{"compound": "slab model of the orthorhombic Pca21 Hf0.5Zr0.5O2 (100) surface (free-standing, 6 cation layers)", "system": "polar axis c, Hf and Zr in alternate planes, 1×2 cell, bare, doped with 2 In for Hf and 1 O vacancy per 51 Å² cell, dopants in the middle layers", "method": "one-shot HSE06 on r2SCAN+rVV10 orbitals and geometries", "remark": "not checked against measurements; the doped film is only metastable; includes a rearrangement of a face", "solution energy per In, taking up bixbyite In2O3 and giving off monoclinic HfO2 [eV per In]": 0.763}
{"compound": "slab model of the orthorhombic Pca21 ZrO2 (001) surface (free-standing, 6 cation layers)", "system": "polar axis c, 1×2 cell, with 2 × (OH⁻ added on the positive face and H⁺ added on the negative face), doped with 2 In for Zr and 1 O vacancy per 53 Å² cell, dopants in the middle layers", "method": "PBEsol on r2SCAN+rVV10 geometries", "remark": "not checked against measurements; includes a rearrangement of a face", "solution energy per In, taking up bixbyite In2O3 and giving off monoclinic ZrO2 [eV per In]": 0.202}